Calculated properties

At the r2SCAN shifted to the HSE06 gap level, Rb<sub>3</sub>(SO<sub>4</sub>)F (space group No. 140) shows a static refractive index n(0) of 1.53, an electronic contribution to the dielectric constant of 2.35, a n(589 nm) of 1.54, a Δn (long-wavelength limit) of 0.003, a double refraction for 589 nm light of 0.004 and a V<sub>d</sub> of 86.